Compound, Space group, System, Method, Remark, Result
a-InGaZnO (In:Ga:Zn = 2:2:1), -, "O atom (neighbours Zn at 1.91 Å (which has 4 O), In at 2.14 Å (6 O), In at 2.18 Å (5 O), In at 2.25 Å (6 O)), defect-free, melt-quenched sample 1, broadened by 1 eV, energy scale aligned to the experimental peak of ZnO", LAK with a full core hole on r2SCAN geometries, such values missed their lab check; a learned potential made the glass, O K-edge XANES onset energy at σ = 0.25 Mb 531.66 eV; O K-edge absorption centroid position in the 528–548 eV window 538.66 eV; 1st peak energy in O K-XANES (of 3 peaks) 533.7 eV; O K-edge absorption peak energy (2nd of 3 peaks) 538.5 eV; O K-edge XANES peak position (peak 3 of 3) 544.9 eV
monoclinic gallium(III) oxide, -, "C at an interstitial site (Cᵢ), μ_tot(q = 0) = 0 μB, μ_tot(q = -1) = 1 μB, q = 0 in a metastable atomic configuration", HISS, a lower electronic state was found; such values missed their lab check, optical ionization energy (vertical) for electron detrapping from charge -1 2.98 eV
Bi_3/AlN(101̄0) (clean surface), -, not reacted with the substrate, r2SCAN+rVV10, this method missed its lab check, energy of the heaped or upright form less the flat-lying form 1.32 eV
4H-silicon carbide, P6₃mc, "Mg substituting for C (MgC), 4H host, 1×10²⁰ cm⁻³ of Mg shifted off k-type C sites, each with q = +2 and 2 unpaired e⁻, scattering by free electrons and holes ignored, orientation-averaged", HSE06 (partly with r2SCAN force constants) + T-matrix and Boltzmann transport, "the same calculation in r2SCAN missed its lab check on dopants that give free carriers; the defect's scattering is probably a little low; leaves out scattering by the defect's spin or reorientation; may not be converged in the phonon mesh; from a small supercell, whose images affect the defect strongly", lattice thermal conductivity κL at 300 K for a boundary mean free path of 20 nm 22.2 W/mK; lattice thermal conductivity κL at 300 K for a boundary mean free path of 100 nm 43.5 W/mK; lattice thermal conductivity κL at 300 K for a boundary mean free path of 1000 nm 74.4 W/mK